1. BaC2N2O2 (R-3c), holes: r²SCAN + SOC (remark: The holes are so heavy that they may hop rather than move in bands, which the calculation assumes) Seebeck coefficient at 600 K (doping 1e+18 per cm³) 830 μV/K, Seebeck coefficient at 600 K (doping 1e+19 per cm³) 632 μV/K, Seebeck coefficient at 600 K (doping 1e+20 per cm³) 434 μV/K, Seebeck coefficient at 600 K (doping 1e+21 per cm³) 235 μV/K
2. As3In4P (P-43m): r²SCAN+rVV10 specific heat at 300 K 0.263 J/(g K)